formula  space group  functional  calculated ΔE (lowest direct gap − fundamental gap, free-standing 1L) [eV]  monolayer ionization potential [eV]  vacuum potential step across an isolated monolayer [eV]  calculated bandgap difference ΔEg (isolated layer minus bulk crystal) [eV]  net sheet magnetisation of a free-standing layer [μB per nm²]
1T-palladium ditelluride  -  r²SCAN+rVV10  0.56  4.73  0.00  0.23  0
ordered GaSe0.5S0.5  Pnma  r²SCAN+D4  0.09  6.22  0.00  0.88  0
beta-gallium monosulfide  P63/mmc  r²SCAN+D3  0.45  6.47  0.00  0.92  0
Ge3As2P  C2/m  r²SCAN+rVV10  0.08  5.69  0.00  1.24  0
CaSb2F12  P-1  r²SCAN+D3  0.02  11.32  0.00  0.27  0
Sb2Te2S  R-3m  r²SCAN+rVV10  0.19  5.126  0.00  0.66  0